Simulation summary

Compound, System, Theory, Remark, Zinc-67 quadrupolar coupling C_Q [MHz], Electric field gradient asymmetry parameter
a-InGaZnO4 cooled at a rate of 3 × 10¹² K/s, "Zn atom (bonded to 4 O; 2.98 Å from the defect) at an O vacancy holding two H (charge +2; as one H on metal and a hydroxyl; the missing O was bonded to 1 In, 1 Ga and 1 Zn; nearest metals In at 2.0 Å, Ga at 2.0 Å, Zn at 2.5 Å, Zn at 2.9 Å and Ga at 2.9 Å)", DFT-r2SCAN, such values missed their lab check; a learned potential made the glass, 29.9, 0.46